Simulation summary

We ran r2SCAN meta-GGA on Ru substituting for In (site 3 of 4) in In4AlP4As [Imm2] (1 in 20) and found that its lattice constant a is 4.100 Å, its lattice constant b is 4.112 Å, its lattice constant c is 29.42 Å, its mean distance from the doped site to its 4 nearest neighbours is 2.291 Å and its change in volume per atom is -1.275 %.

We ran r2SCAN meta-GGA on the Ga_Al defect in AlTiN2 [I-42d] (1 in 8) and found that its lattice constant a is 4.528 Å, its lattice constant c is 8.873 Å, its mean distance from the doped site to its 4 nearest neighbours is 1.960 Å and its change in volume per atom is 0.655 %.

When the Ga_B defect (site 5 of 5) in MgB7 [Imma] (1 in 56) is calculated with r2SCAN meta-GGA, the lattice constant a is 6.019 Å, the lattice constant b is 10.53 Å, the lattice constant c is 8.138 Å, the mean distance from the doped site to its 6 nearest neighbours is 2.048 Å and the change in volume per atom is 2.423 %.

We ran r2SCAN meta-GGA on TiPtAu [P4/nmm] and found that its lattice constant a is 3.372 Å, its lattice constant c is 8.538 Å, its density is 15.05 g/cm³, its mean distance to the nearest neighbour is 2.695 Å and its shortest distance between two atoms is 2.673 Å.

When PtSn2TaSe8 [P3m1] is calculated with r2SCAN+rVV10, the lattice constant a is 3.716 Å and the lattice constant c is 24.24 Å.

We ran DFT (PBEsol) on the Ag_Ni defect (site 2 of 2) in Ni4MgO8 [R-3m] (1 in 8) and found that its lattice constant a is 5.744 Å, its lattice constant c is 14.72 Å, its mean distance from the doped site to its 6 nearest neighbours is 2.133 Å and its change in volume per atom is 4.513 %.

When Cu5Ag2Ni [Pmmm] is calculated with r2SCAN meta-GGA, the lattice constant a is 2.681 Å, the lattice constant b is 5.306 Å and the lattice constant c is 7.214 Å.

We ran r2SCAN meta-GGA on Mo substituting for Au in AuIn2 [Fm-3m] (1 in 8) and found that its lattice constant a is 6.561 Å, its mean distance from the doped site to its 8 nearest neighbours is 2.786 Å and its change in volume per atom is -0.572 %.

We ran DFT (PBEsol) on a thin (100)-oriented layer of ZrBaN2 (about 10 Å thick) and found that its lattice constant a is 4.138 Å, its lattice constant b is 8.320 Å, its mean distance to the nearest neighbour is 2.188 Å and its height between the outermost atoms is 8.255 Å.

When the Te_I defect in TaCs2I6 [Fm-3m] (1 in 24) is calculated with r2SCAN meta-GGA, the lattice constant a is 11.66 Å, the mean distance from the doped site to its nearest neighbour is 2.546 Å and the change in volume per atom is 0.108 %.

We ran DFT (PBEsol) on GaSb and found that its lattice constant a is 6.113 Å. Measurements on GaSb (F-43m) find a = 6.1 Å (300 K).

When the Ta_Sc defect in Ni4ScLa [F-43m] (1 in 4) is calculated with r2SCAN meta-GGA, the lattice constant a is 7.073 Å, the mean distance from the doped site to its 16 nearest neighbours is 2.931 Å and the change in volume per atom is -0.716 %.

When In3ZnAsTe4 [P1] is calculated with r2SCAN meta-GGA, the lattice constant a is 6.201 Å, the lattice constant b is 7.570 Å and the lattice constant c is 7.599 Å.

When Ba3SiO [Imma] is calculated with r2SCAN meta-GGA, the lattice constant a is 7.564 Å, the lattice constant b is 10.78 Å and the lattice constant c is 7.574 Å.

When the Ir_Si defect in CrB-type ScSi (1 in 14) is calculated with r2SCAN meta-GGA, the lattice constant a is 3.984 Å, the lattice constant b is 9.908 Å, the lattice constant c is 3.699 Å, the mean distance from the doped site to its 2 nearest neighbours is 2.450 Å and the change in volume per atom is 0.961 %.

When the Zn_Ag defect (site 1 of 2) in Ag2BeSiSe4 [I-4] (1 in 10) is calculated with r2SCAN meta-GGA, the lattice constant a is 5.880 Å, the lattice constant c is 10.38 Å, the mean distance from the doped site to its 4 nearest neighbours is 2.519 Å and the change in volume per atom is 0.424 %.

We ran HSE06 hybrid DFT on powellite (MoCaO4) and found that its lattice constant a is 5.241 Å and its lattice constant c is 11.46 Å. Experimentally, MoCaO4 (I41/a) has a = 5.23, c = 11.44 Å.

When Tl3RbI4 [Cmmm] is calculated with r2SCAN meta-GGA, the lattice constant a is 10.10 Å, the lattice constant b is 14.28 Å and the lattice constant c is 5.047 Å.

When HfIrCoIn [F-43m] is calculated with DFT (PBEsol), the lattice constant a is 6.333 Å.

We ran r2SCAN meta-GGA on the Al_Ga defect (10-fold site) in Ga6Zn2Ba [P4/mmm] (1 in 24) and found that its lattice constant a is 4.824 Å, its lattice constant c is 7.796 Å, its mean distance from the doped site to its 10 nearest neighbours is 2.750 Å and its change in volume per atom is -0.251 %.

We ran r2SCAN meta-GGA on O substituting for N (site 2 of 3) in Cr3N2 [C2/m] (1 in 18) and found that its lattice constant a is 13.47 Å, its lattice constant b is 2.705 Å, its lattice constant c is 7.483 Å, its mean distance from the doped site to its 6 nearest neighbours is 2.042 Å and its change in volume per atom is 0.266 %.

We ran r2SCAN meta-GGA on Mn5MgO8 [I-4m2] (remark: not the ground state) and found that its lattice constant a is 5.763 Å and its lattice constant c is 9.369 Å.

When the Cu_Te defect (6-fold site) in Te4O9 [R-3] (1 in 8) is calculated with r2SCAN+rVV10, the lattice constant a is 9.275 Å, the lattice constant c is 14.05 Å, the mean distance from the doped site to its 6 nearest neighbours is 1.904 Å and the change in volume per atom is -3.404 %.

We ran DFT (PBEsol) on Fe3VZr2 [R-3m] and found that its lattice constant a is 5.048 Å and its lattice constant c is 11.41 Å.

We ran HSE06 hybrid DFT on Hf3ZrO8 [C2/m] and found that its lattice constant a is 9.684 Å, its lattice constant b is 6.459 Å and its lattice constant c is 4.844 Å.

We ran r2SCAN meta-GGA on the W_Ti defect (site 1 of 2) in Ru8Nb3TaTi4 [R-3m] (8.33% W) and found that its lattice constant a is 4.399 Å, its lattice constant c is 43.42 Å and its change in volume per atom is 0.379 %.

We ran r2SCAN+rVV10 on MnPtSe4 [C2/m] (remark: not the ground state) and found that its lattice constant a is 12.58 Å, its lattice constant b is 3.668 Å and its lattice constant c is 6.322 Å.

When Fe substituting for Cr in Ta3Mo4Cr [P4/mmm] (1 in 4) is calculated with r2SCAN meta-GGA, the lattice constant a is 3.174 Å, the lattice constant c is 12.65 Å, the mean distance from the doped site to its 8 nearest neighbours is 2.679 Å and the change in volume per atom is 0.124 %.

We ran r2SCAN meta-GGA on the Bi_Mo defect (next to 6 Se) in a sheet of Mo2NbSe4Te2 (1 in 6) and found that its lattice constant a is 3.547 Å, its lattice constant b is 18.06 Å, its height between the outermost atoms is 3.909 Å, its mean distance from the doped site to its 6 nearest neighbours is 2.822 Å and its change in area per atom is 6.263 %.

We ran r2SCAN meta-GGA on AlOsMoLi [F-43m] and found that its lattice constant a is 6.039 Å.

We ran r2SCAN meta-GGA on In3GaPSb3 [R3m] and found that its lattice constant a is 4.446 Å, its lattice constant c is 43.71 Å, its density is 5.395 g/cm³, its mean distance to the nearest neighbour is 2.669 Å and its shortest distance between two atoms is 2.560 Å.

We ran r2SCAN meta-GGA on the Pb_Sn defect in GaSnTlF6 [P3] (1 in 6) and found that its lattice constant a is 5.695 Å, its lattice constant c is 5.241 Å, its mean distance from the doped site to its 3 nearest neighbours is 2.428 Å and its change in volume per atom is -0.496 %.